Simulation summary

Within WC, tetragonal FePt$_{2}$In (space group P4/mmm) (remark: not the ground state) is found to have a density of electronic states g(E) within roughly 0.2 eV on either side of the Fermi level of 0.712 states/eV per atom, a Fermi velocity averaged over the Fermi surface of 3.934 10⁵ m/s, a spin polarization P close to the Fermi level of -59.03 % and a max. atomic spin moment m$_{s}$ of 3.035 μB.
Within PBEsol, rhombohedral Hf$_{2}$GaC (space group R$\bar{3}$m) (uniaxial strain ∥ [11$\bar{2}$0]: -0.75%) is found to have a density of electronic states g(E) within roughly 0.2 eV on either side of the Fermi level of 0.280 states/eV per atom, a Fermi velocity averaged over the Fermi surface of 6.257 10⁵ m/s, an energy relative to the unstrained structure of 0.722 meV/atom and a uniaxial stress σ (positive in tension) of -1.966 GPa.
tetragonal YCo$_{2}$P$_{2}$ (space group I4/mmm) was studied in r²SCAN, where its density of electronic states g(E) within roughly 0.2 eV on either side of the Fermi level equals 0.314 states/eV per atom, its spin polarization P close to the Fermi level equals 4.91 % and its max. atomic spin moment m$_{s}$ equals 0.856 μB.
Within vdW-DF3-opt2, tetragonal TaMoCo$_{6}$ (space group P4/mmm) is found to have a density of electronic states g(E) within roughly 0.2 eV on either side of the Fermi level of 0.922 states/eV per atom.
tetragonal Ca$_{2}$AgAl$_{7}$ (space group P$\bar{4}$m2) was studied in WC, where its density of electronic states g(E) within roughly 0.2 eV on either side of the Fermi level equals 0.206 states/eV per atom.
Within HSE03, TiTaNbAl (space group F-43m) is found to have a density of electronic states g(E) within roughly 0.2 eV on either side of the Fermi level of 0.692 states/eV per atom and a Fermi velocity averaged over the Fermi surface of 4.039 10⁵ m/s.
rhombohedral GaSb$_{3}$Se$_{4}$Te$_{2}$ (space group R3m) ((0001) biaxial strain, ε = +0.8%) was studied in rVV10, where its density of electronic states g(E) within roughly 0.2 eV on either side of the Fermi level equals 0.118 states/eV per atom, its energy relative to the unstrained structure equals 0.757 meV/atom and its mean in-plane stress (negative in compression) equals 0.550 GPa.
Hf2Ru (space group I4/mmm) (on the lattice of Ti2Ru) was studied in SCAN, where its density of electronic states g(E) within roughly 0.2 eV on either side of the Fermi level equals 0.700 states/eV per atom and its Fermi velocity averaged over the Fermi surface equals 4.779 10⁵ m/s.
hexagonal close-packed Ba was studied in LDA, where its density of electronic states g(E) within roughly 0.2 eV on either side of the Fermi level equals 1.422 states/eV per atom and its Fermi velocity averaged over the Fermi surface equals 3.002 10⁵ m/s.
Within r²SCAN, rhombohedral SrAg$_{2}$Zn (space group R3m) is found to have a density of electronic states g(E) within roughly 0.2 eV on either side of the Fermi level of 0.414 states/eV per atom, a Fermi velocity averaged over the Fermi surface of 7.907 10⁵ m/s, a ħω_p (directional average) of 5.756 eV, a basal-plane Drude plasma energy ħω_p of 6.588 eV, a bare c-axis plasma frequency ω$_{p}$,c of 3.548 eV and an orientation-averaged ρλ product of 13.61 10⁻¹⁶ Ω m².
Within PBEsol, D022 VPt3 (space group I4/mmm) (+1% biaxial strain in the (100) plane) is found to have a density of electronic states g(E) within roughly 0.2 eV on either side of the Fermi level of 0.928 states/eV per atom, a Fermi velocity averaged over the Fermi surface of 3.115 10⁵ m/s, a spin polarization P close to the Fermi level of 26.87 %, a max. atomic spin moment m$_{s}$ of 0.551 μB, an energy relative to the unstrained structure of 2.844 meV/atom and a mean in-plane stress (negative in compression) of 3.218 GPa. In the lab, unstrained VPt3 (phase not stated) shows an ordered moment of 1 μB (for V, 1.7 K, atomically ordered).
rhombohedral Pb$_{3}$Si$_{2}$ (space group R$\bar{3}$m) (constrained to the Sn$_{3}$Si$_{2}$ lattice) was studied in TM, where its density of electronic states g(E) within roughly 0.2 eV on either side of the Fermi level equals 0.141 states/eV per atom.
Within PBEsol, rhombohedral Mg$_{2}$AuAl$_{3}$ (space group R$\bar{3}$m) is found to have a density of electronic states g(E) within roughly 0.2 eV on either side of the Fermi level of 0.403 states/eV per atom, a ħω_p (directional average) of 7.304 eV, a basal-plane Drude plasma energy ħω_p of 7.498 eV, a bare c-axis plasma frequency ω$_{p}$,c of 6.901 eV, an orientation-averaged ρλ product of 9.185 10⁻¹⁶ Ω m² and a basal-plane resistivity scaling figure of merit (ρ$_{0λ}$) of 8.629 10⁻¹⁶ Ω m².
Within HSEsol, beta-Sn (space group I4$_{1}$/amd) ((100) biaxial strain, ε = +2.4%) is found to have a density of electronic states g(E) within roughly 0.2 eV on either side of the Fermi level of 0.421 states/eV per atom and a Fermi velocity averaged over the Fermi surface of 14.04 10⁵ m/s.
Within BLYP, tetragonal Y$_{4}$ZnSi$_{3}$ (space group P4/mmm) (constrained to the Y$_{4}$ZnGa$_{3}$ lattice) is found to have a density of electronic states g(E) within roughly 0.2 eV on either side of the Fermi level of 0.876 states/eV per atom.
tetragonal Ca$_{2}$Sn$_{2}$SiP (space group P4mm) was studied in LDA, where its density of electronic states g(E) within roughly 0.2 eV on either side of the Fermi level equals 0.411 states/eV per atom.
Within SCAN+rVV10, hexagonal Mg$_{3}$PdAl$_{3}$Ge$_{2}$ (space group P$\bar{6}$2m) is found to have a density of electronic states g(E) within roughly 0.2 eV on either side of the Fermi level of 0.178 states/eV per atom.
Within HSE06, orthorhombic Ca$_{2}$CuO$_{3}$ (space group Immm) (-3% [100] uniaxial strain, lateral dimensions fixed) is found to have a density of electronic states g(E) within roughly 0.2 eV on either side of the Fermi level of 0.086 states/eV per atom, an energy relative to the unstrained structure of 6.988 meV/atom and a uniaxial stress σ (positive in tension) of -6.160 GPa.
tetragonal SrAuGe$_{3}$ (space group I4mm) was studied in SOGGA, where its density of electronic states g(E) within roughly 0.2 eV on either side of the Fermi level equals 0.250 states/eV per atom.
NbRh2Zn (space group I4/mmm) was studied in LDA, where its density of electronic states g(E) within roughly 0.2 eV on either side of the Fermi level equals 0.377 states/eV per atom and its Fermi velocity averaged over the Fermi surface equals 5.563 10⁵ m/s.
tetragonal SrMgAgSn$_{2}$ (space group I$\bar{4}$m2) (uniaxial strain ∥ [001]: -3%) was studied in AM05, where its density of electronic states g(E) within roughly 0.2 eV on either side of the Fermi level equals 0.219 states/eV per atom and its uniaxial stress σ (positive in tension) equals -2.392 GPa.
Ba2Pt2Zn (space group R-3m) (on the lattice of Ba2Rh2Zn) was studied in r²SCAN, where its density of electronic states g(E) within roughly 0.2 eV on either side of the Fermi level equals 0.479 states/eV per atom.
Within rMS-RPBEl, trigonal RuCo$_{3}$Ni$_{2}$ (space group P3m1) is found to have a density of electronic states g(E) within roughly 0.2 eV on either side of the Fermi level of 1.040 states/eV per atom, a spin polarization P close to the Fermi level of -40.49 % and a max. atomic spin moment m$_{s}$ of 1.872 μB.
Pd2P (space group Fm-3m) was studied in optB88-vdW, where its density of electronic states g(E) within roughly 0.2 eV on either side of the Fermi level equals 0.693 states/eV per atom and its Fermi velocity averaged over the Fermi surface equals 5.678 10⁵ m/s.
tetragonal HfNb$_{2}$N (space group P4/nmm) was studied in r²SCAN+D3(BJ), where its density of electronic states g(E) within roughly 0.2 eV on either side of the Fermi level equals 0.756 states/eV per atom.
Within PBEsol, tetragonal TiPdNiAu (space group I$\bar{4}$m2) is found to have a density of electronic states g(E) within roughly 0.2 eV on either side of the Fermi level of 0.397 states/eV per atom, a Fermi velocity averaged over the Fermi surface of 4.449 10⁵ m/s, a Voigt–Reuss–Hill shear modulus of 77.47 GPa, a Young's modulus (Voigt–Reuss–Hill average) of 205.9 GPa, an elastic modulus C$_{11}$ of 254.5 GPa and an elastic modulus C$_{12}$ of 187.0 GPa.
trigonal La$_{2}$YO$_{3}$ (space group P$\bar{3}$m1) was studied in LDA, where its density of electronic states g(E) within roughly 0.2 eV on either side of the Fermi level equals 0.442 states/eV per atom.
cubic Zr$_{3}$Te (space group Pm$\bar{3}$n) was studied in PBEsol, where its density of electronic states g(E) within roughly 0.2 eV on either side of the Fermi level equals 1.286 states/eV per atom, its Voigt–Reuss–Hill shear modulus equals 32.97 GPa, its Young's modulus (Voigt–Reuss–Hill average) equals 89.88 GPa, its elastic modulus C$_{11}$ equals 197.5 GPa, its elastic modulus C$_{12}$ equals 65.42 GPa and its elastic modulus C$_{44}$ equals 19.88 GPa.
Within r²SCAN, rhombohedral ordered Sn$_{0.5}$Ge$_{0.4}$Si$_{0.1}$ (space group R3m) is found to have a density of electronic states g(E) within roughly 0.2 eV on either side of the Fermi level of 0.101 states/eV per atom.
CsCl-type PdAl (+2.4% equibiaxial strain in (001), other strain components zero) was studied in r²SCAN, where its density of electronic states g(E) within roughly 0.2 eV on either side of the Fermi level equals 0.309 states/eV per atom, its Fermi velocity averaged over the Fermi surface equals 10.90 10⁵ m/s, its energy relative to the unstrained structure equals 16.61 meV/atom and its mean in-plane stress (negative in compression) equals 7.463 GPa.
Within LDA, Ca2RuGa3 (space group R-3m) is found to have a density of electronic states g(E) within roughly 0.2 eV on either side of the Fermi level of 0.604 states/eV per atom.
YPt2Au3 (space group Imm2) was studied in r²SCAN, where its density of electronic states g(E) within roughly 0.2 eV on either side of the Fermi level equals 0.259 states/eV per atom, its ħω_p (directional average) equals 3.404 eV and its orientation-averaged ρλ product equals 24.61 10⁻¹⁶ Ω m².